Computed values

| formula | symmetry | functional | formation energy per atom [eV atom⁻¹] |
|---|---|---|---|
| SrFeF5 | P21/c, No. 14 | r2SCAN+U | -3.35 |
| CaGeI4 | C2/m | r2SCAN+rVV10 | -1.07 |
| Rb2Mn2C12O12·2H2O | P21/c | r2SCAN+rVV10 | -1.14 |
| Mg3Ni6Si2 | Im-3m | r2SCAN | -0.39 |
| Ti2CuGe2 | C2/m, No. 12 | r2SCAN | -0.48 |
| Cs2ReCl5F | I4mm | r2SCAN+rVV10 | -1.89 |
| MnSc2NpO8 | Cmmm, No. 65 | r2SCAN+U | -3.02 |
| Hf2Ni2Cu | Immm | r2SCAN | -0.37 |
| CsK2AgBr4 | Cmcm, No. 63 | r2SCAN+rVV10 | -1.60 |
| LaNbPO | P4/nmm | r2SCAN | -2.19 |
| C10H8Cl2Fe | C2/c, No. 15 | r2SCAN+rVV10 | 0.00 |
| CaLaPd2 | Amm2, No. 38 | r2SCAN | -0.79 |
| Zr4Fe2In5 | P2/m, No. 10 | r2SCAN | -0.32 |
| MgInCrO4 | P4122 | r2SCAN+U | -2.41 |
| CaMo2O5(SeO3)2 | P-1, No. 2 | r2SCAN+rVV10 | -1.86 |
| KNa2HgF6 | R3, No. 146 | r2SCAN | -2.28 |
| Mg3PtBi | P21/m | r2SCAN | -0.48 |
| AcZnPuO6 | P312, No. 149 | r2SCAN | -2.60 |
| Y5RuAu2 | Pbam, No. 55 | r2SCAN | -0.62 |
| BaCo2Si2 | I4/mmm, No. 139 | r2SCAN | -0.41 |
| ordered Hf0.75Ti0.25 | P63/mmc, No. 194 | r2SCAN | 0.03 |
| Sr2Rh3Ge5 | Ibam | r2SCAN | -0.68 |
| Ti2FeAl | P4/mmm, No. 123 | r2SCAN | -0.32 |
| CuTa4Se8 | P63/mmc, No. 194 | r2SCAN | -0.86 |
| Cs4Pa3Ge4O17 | C2/m, No. 12 | r2SCAN | -2.65 |
| Ba8Pd4Sc3O18 | Pm-3m | r2SCAN | -2.52 |
| Na6OSe2 | P-3m1, No. 164 | r2SCAN | -1.25 |
| Sr2PtCu3As4 | P-4m2, No. 115 | r2SCAN | -0.63 |
| GdYZn2As2O2 | P4mm, No. 99 | r2SCAN | -2.02 |
| Zr2Cu2In | P4/mbm | r2SCAN | -0.32 |
| Ag14AuSn | Amm2, No. 38 | r2SCAN | 0.00 |
| ScPd3Ga3 | R-3, No. 148 | r2SCAN | -0.67 |